Calculated properties

- CrRh4IrGa2 (P4/mmm): r²SCAN maximum sphere-projected spin moment 2.50 Bohr magnetons